Q: What does r2SCAN with semicore states give for an O atom (bonded to 4 In at 2.14 to 2.23 Å) in amorphous 3:2:1 indium-gallium-zinc oxide (defect-free, quenched sample 3) (remark: such values missed their lab check; a learned potential made the glass)?
A: The C_Q(¹⁷O) is -1.56 MHz.

Q: What does HSE06 on r2SCAN geometries give for an O atom (bonded to 3 Ga; 2.81 Å from the defect) at interstitial H (charge -1; as H on metal; nearest metals Ga at 1.5 Å, In at 2.2 Å, Ga at 2.7 Å, Ga at 3.1 Å and Ga at 3.2 Å) in amorphous indium gallium oxide with an atomic In:Ga ratio of 1:5 (remark: such values missed their lab check; a learned potential made the glass; usually not the lowest form at this charge)?
A: The C_Q(¹⁷O) is 3.87 MHz.

Task: estimate the LAK on r2SCAN geometries result for an O atom (bonded to 2 Ga and 1 Zn; to 2 Ga and 2 Zn without the defect; 3.46 Å from the defect) at an O vacancy with one H 3.9 Å away (charge -1; as H on metal; the missing O was bonded to 1 Ga and 3 Zn; the metals nearest to the vacant site are Zn at 1.5 Å, Zn at 1.6 Å, Zn at 1.8 Å, Zn at 2.0 Å and Zn at 3.3 Å) in amorphous gallium zinc oxide with an atomic Ga:Zn ratio of 1:2 (remark: such values missed their lab check; a learned potential made the glass; metals trap two of the electrons, and in HSE06 such forms are almost never as stable as charge +1).
Answer: C_Q(¹⁷O) 4.49 MHz

Q: What does r2SCAN give for an O atom (bonded to 1 In and 3 Ga; 3.23 Å from the defect) at interstitial H (charge +1; as a hydroxyl; nearest metals In at 2.6 Å, Ga at 2.6 Å, Ga at 2.7 Å, In at 2.9 Å and In at 2.9 Å) in amorphous indium gallium oxide with an atomic In:Ga ratio of 3:1 (remark: such values missed their lab check; a learned potential made the glass; the sign means little, as η is near 1)?
A: The C_Q(¹⁷O) is -2.14 MHz and the electric-field-gradient (EFG) asymmetry η is 1.

Task: estimate the LAK on r2SCAN geometries result for an O atom (bonded to 2 Ga and 1 Zn at 1.86 to 1.96 Å) in amorphous InGaZnO4 (cooled at 3 K/ps) (defect-free, quenched sample 6) (remark: such values missed their lab check; a learned potential made the glass).
Answer: C_Q(¹⁷O) 5.38 MHz

Task: estimate the r2SCAN result for an O atom (bonded to 2 In and 2 Zn; 3.61 Å from the defect) at an O vacancy (charge 0; the missing O was bonded to 3 In; nearest metals In at 1.7 Å, In at 2.3 Å, In at 2.5 Å, In at 3.0 Å and In at 3.2 Å) in amorphous indium zinc oxide with an atomic In:Zn ratio of 2:1 (remark: such values missed their lab check; a learned potential made the glass; the structure isn't a minimum in HSE06; the sign means little, as η is near 1).
Answer: C_Q(¹⁷O) 1.65 MHz and electric-field-gradient (EFG) asymmetry η 0.96

Q: What does LAK on r2SCAN geometries give for an O atom (bonded to 1 In and 2 Ga; 2.22 Å from the defect) at interstitial H (charge -1; as H on metal; nearest metals In at 1.8 Å, In at 2.0 Å, Ga at 2.4 Å, Ga at 3.3 Å and Ga at 3.6 Å) in amorphous indium gallium oxide with an atomic In:Ga ratio of 2:1 (remark: such values missed their lab check; a learned potential made the glass; usually not the lowest form at this charge)?
A: The C_Q(¹⁷O) is 4.42 MHz.

Q: What does LAK on r2SCAN geometries give for an O atom (bonded to 4 Zn; 3.49 Å from the defect) at an O vacancy (charge 0; the missing O was bonded to 1 In and 3 Zn; nearest metals Zn at 1.7 Å, In at 2.4 Å, Zn at 2.4 Å, Zn at 2.7 Å and Zn at 3.0 Å) in amorphous indium zinc oxide with an atomic In:Zn ratio of 1:2 (remark: such values missed their lab check; a learned potential made the glass)?
A: The C_Q(¹⁷O) is -2.73 MHz.

Q: What does r2SCAN with semicore states give for an O atom (bonded to 2 Ga and 2 Zn at 1.89 to 2.25 Å) in amorphous gallium zinc oxide with an atomic Ga:Zn ratio of 2:1 (defect-free, quenched sample 6) (remark: such values missed their lab check; a learned potential made the glass)?
A: The C_Q(¹⁷O) is 2.76 MHz.

Q: What does r2SCAN give for an O atom (bonded to 4 In; 3.45 Å from the defect) at interstitial H (charge -1; as a hydroxyl; nearest metals Zn at 2.5 Å, Zn at 2.7 Å, In at 2.8 Å, In at 2.8 Å and In at 3.0 Å) in amorphous indium zinc oxide with an atomic In:Zn ratio of 1:1 (remark: such values missed their lab check; a learned potential made the glass; it may ionize in a larger cell; metals trap two of the electrons, and in HSE06 such forms are almost never as stable as charge +1)?
A: The C_Q(¹⁷O) is -2.07 MHz and the electric-field-gradient (EFG) asymmetry η is 0.26.

Task: estimate the r2SCAN with semicore states result for an O atom (bonded to 4 In at 2.12 to 2.39 Å) in amorphous In-Zn oxide (In:Zn = 5:1) (defect-free, quenched sample 6) (remark: such values missed their lab check; a learned potential made the glass).
Answer: C_Q(¹⁷O) 2.06 MHz

Task: estimate the HSE06 on r2SCAN geometries result for an O atom (bonded to 1 Ga and 3 Zn; 3.31 Å from the defect) at an O vacancy with one H 2.8 Å away (charge -1; as H on metal; the missing O was bonded to 2 Ga and 1 Zn; the metals nearest to the vacant site are Ga at 1.5 Å, Zn at 1.9 Å, Ga at 2.1 Å, Zn at 3.3 Å and Ga at 3.4 Å) in amorphous gallium zinc oxide with an atomic Ga:Zn ratio of 1:1 (remark: such values missed their lab check; a learned potential made the glass; metals trap two of the electrons).
Answer: C_Q(¹⁷O) -3.42 MHz

Q: What does r2SCAN with semicore states give for an O atom (bonded to 3 Ga at 1.81 to 1.91 Å) in amorphous indium gallium oxide with an atomic In:Ga ratio of 1:2 (defect-free, quenched sample 7) (remark: such values missed their lab check; a learned potential made the glass)?
A: The C_Q(¹⁷O) is 4.76 MHz.

Q: What does HSE06 on r2SCAN geometries give for an O atom (bonded to 2 In and 2 Zn; 2.77 Å from the defect) at an O vacancy holding one H (charge -1; as H on metal; the missing O was bonded to 3 In and 1 Zn; nearest metals In at 2.1 Å, Zn at 2.3 Å, In at 2.4 Å, In at 2.4 Å and In at 3.1 Å) in amorphous In-Ga-Zn oxide (In:Ga:Zn = 1:3:6) (remark: such values missed their lab check; a learned potential made the glass; it may ionize in a larger cell; metals trap two of the electrons, and in HSE06 such forms are almost never as stable as charge +1)?
A: The C_Q(¹⁷O) is 2.55 MHz.

Q: What does r2SCAN with semicore states give for an O atom (bonded to 2 Ga and 2 Zn at 1.91 to 2.12 Å) in amorphous 1:3:2 indium-gallium-zinc oxide (defect-free, quenched sample 6) (remark: such values missed their lab check; a learned potential made the glass; the sign means little, as η is near 1)?
A: The C_Q(¹⁷O) is 3.01 MHz.

Task: estimate the LAK on r2SCAN geometries result for an O atom (bonded to 4 In; 3.67 Å from the defect) at an O vacancy (charge 0; the missing O was bonded to 1 In and 2 Zn; nearest metals Zn at 1.2 Å, In at 1.8 Å, Zn at 2.5 Å, Zn at 3.3 Å and Zn at 3.3 Å) in amorphous 2:1:3 indium-gallium-zinc oxide (remark: such values missed their lab check; a learned potential made the glass).
Answer: C_Q(¹⁷O) -3.22 MHz